Calculated properties

* pristine Ni(111), ordered monolayer of the carboxylic acid C12H25NO2 (R-COOH → RCOO* + ½ H2, R = 11-aminoundecyl), 3.85 molecules/nm², 1 per cell: BEEF-vdW on rev-vdW-DF2 geometries (remark: not checked against measurements; uncertain by about 0.2 μB) spin moment change Δm_s of the FM slab on coating 0.1 μB per molecule